Relaxed structures from a DFT study of the aqueous half-reaction [VCl5(H2O)] + e⁻ ⇌ [VCl5(H2O)]⁻

They can include metastable forms and fragments. Learned potentials proposed many of the starting structures.

A dissolved species (5 Cl, 2 H, 1 O and 1 V atoms, charge -1, doublet), relaxed in B3LYP-D4 in a continuum of water:
9
pbc="F F F"
V -0.129 0.654 -0.035
Cl 1.73 0.668 1.394
Cl 1.264 0.479 -1.829
Cl -0.282 2.901 0.027
Cl -1.472 0.166 1.736
Cl -1.974 0.5 -1.464
O 0.028 -1.54 -0.098
H -0.011 -1.961 0.778
H 0.847 -1.867 -0.509

A dissolved species (5 Cl and 1 V atoms, charge -1, doublet), relaxed in B3LYP-D4 in a continuum of water:
6
pbc="F F F"
V -0.028 0.008 0.01
Cl 1.55 -0.579 1.454
Cl 0.693 2.213 0.128
Cl -0.735 -2.2 -0.112
Cl -2.042 0.625 0.646
Cl 0.562 -0.067 -2.127

A dissolved species (5 Cl and 1 V atoms, charge -1, doublet), relaxed in B3LYP-D4 in a continuum of water:
6
pbc="F F F"
V 0.019 0.011 -0.011
Cl -1.273 -0.739 -1.737
Cl 0.669 -2.164 0.258
Cl 0.39 0.247 2.23
Cl -1.511 1.695 0.212
Cl 1.705 0.951 -0.953

A dissolved species (5 Cl, 2 H, 1 O and 1 V atoms, charge -1, doublet), relaxed in B3LYP-D4 in a continuum of water:
9
pbc="F F F"
V 0.401 0.074 -0.529
Cl -0.415 -1.992 -1.03
Cl 2.298 -0.92 0.411
Cl 0.895 2.018 0.55
Cl -1.569 1.036 -1.358
Cl 1.496 0.495 -2.451
O -0.669 -0.315 1.355
H -1.449 -0.886 1.255
H -0.989 0.49 1.797

A dissolved species (5 Cl and 1 V atoms, charge -1, doublet), relaxed in B3LYP-D4 in a continuum of water:
6
pbc="F F F"
V 0.019 0.021 0.017
Cl 2.088 0.322 -0.687
Cl -0.861 0.989 1.793
Cl -1.279 -1.362 -1.147
Cl 0.724 -1.759 1.331
Cl -0.692 1.79 -1.307

A dissolved species with 12 outer waters (5 Cl, 26 H, 13 O and 1 V atoms, charge -1, doublet), relaxed in B3LYP-D4 in a continuum of water:
45
pbc="F F F"
V -3.153 1.673 -0.772
Cl -1.897 2.824 0.738
Cl -1.63 2.425 -2.493
Cl -4.544 3.431 -1.217
Cl -4.566 0.915 0.921
Cl -4.117 0.3 -2.304
O -1.892 0.079 -0.411
H -2.213 -0.698 0.144
H -0.952 0.251 -0.113
O -1.023 -1.89 -2.364
H -0.131 -1.979 -1.963
H -1.461 -1.227 -1.795
O 1.33 2.373 -1.317
H 1.709 3.223 -1.046
H 0.428 2.574 -1.643
O -0.364 -0.012 -4.281
H -0.813 0.756 -3.879
H -0.623 -0.757 -3.685
O -2.542 -2.012 1.051
H -2.531 -1.577 1.941
H -1.779 -2.611 1.045
O 2.164 0.333 -3.132
H 1.313 0.234 -3.622
H 2.007 1.101 -2.544
O 2.104 -0.65 4.238
H 1.303 -0.181 3.902
H 2.457 -0.08 4.937
O 1.554 -1.657 -1.326
H 1.91 -1.015 -1.99
H 2.331 -2.05 -0.861
O 0.661 0.298 0.324
H 0.965 1.099 -0.167
H 0.968 -0.471 -0.228
O 3.23 -0.269 1.717
H 2.953 -0.433 2.649
H 2.408 0.032 1.283
O -2.592 -0.39 3.24
H -1.688 0.003 3.172
H -3.164 0.219 2.739
O -0.026 0.586 2.982
H -0.023 1.543 3.14
H 0.231 0.484 2.034
O 3.623 -2.547 0.258
H 3.566 -1.744 0.837
H 4.507 -2.511 -0.14

A dissolved species with 12 outer waters (5 Cl, 26 H, 13 O and 1 V atoms, charge -1, doublet), relaxed in B3LYP-D4 in a continuum of water:
45
pbc="F F F"
V 0.947 2.578 -0.317
Cl 2.776 2.315 1.199
Cl 2.343 1.997 -2.098
Cl 1.356 4.777 -0.508
Cl -0.449 2.834 1.532
Cl -0.903 2.723 -1.726
O 0.678 0.621 -0.16
H -0.015 0.204 0.449
H 1.455 -0.032 -0.213
O 2.603 -1.131 -0.224
H 2.632 -1.562 0.67
H 3.479 -0.688 -0.33
O 2.66 -2.153 2.293
H 2.133 -2.958 2.409
H 2.11 -1.425 2.681
O -1.891 -0.296 -2.243
H -1.512 0.502 -1.829
H -1.636 -1.049 -1.657
O -4.382 0.297 -1.203
H -3.559 0.054 -1.693
H -4.773 1.023 -1.713
O 0.561 -0.389 -3.713
H -0.346 -0.351 -3.341
H 1.032 0.343 -3.272
O -3.156 1.003 1.128
H -2.592 1.78 0.968
H -3.633 0.827 0.276
O 1.249 -2.585 -2.109
H 1.84 -2.141 -1.456
H 1.052 -1.869 -2.757
O -4.729 1.298 3.389
H -4.28 0.765 4.061
H -4.173 1.197 2.582
O -1.065 -2.454 -0.719
H -1.569 -3.278 -0.793
H -0.209 -2.603 -1.208
O 1.136 -0.027 3.093
H 1.551 0.702 2.595
H 0.332 -0.246 2.575
O 4.909 0.38 -0.352
H 5.547 0.119 0.33
H 4.421 1.13 0.042
O -0.998 -0.659 1.346
H -1.083 -1.417 0.721
H -1.849 -0.157 1.297
